Computed values

PET-MAD-S 1.6 (machine-learned potential) run on Mg3Y3CuSi2 (No. 189) finished: cell volume per atom = 21.3 Å^3/atom
DFT-LDA run on C8H7PO2 (No. 4) finished: me* = 4.77 mₑ
r2SCAN meta-GGA run on SiGe (No. 8), at the lattice parameters of SiSn (remark: doubtful: the gap is so narrow that the bands may be crossed or inverted) finished: calculated energy band gap = 0.13 eV; vs expt.: Si0.5Ge0.5 (alloy, amorphous): optical gap = 1.43 eV (film, hydrogenated a-Si,Ge:H, about 50 at.% Ge, magnetron sputtered, Tauc plot)
DFT (PBEsol) run on Cd5Hg3Se6Te2 (No. 160), -1.5% strain applied along the [1-100] axis finished: cell volume per atom = 29.7 Å^3/atom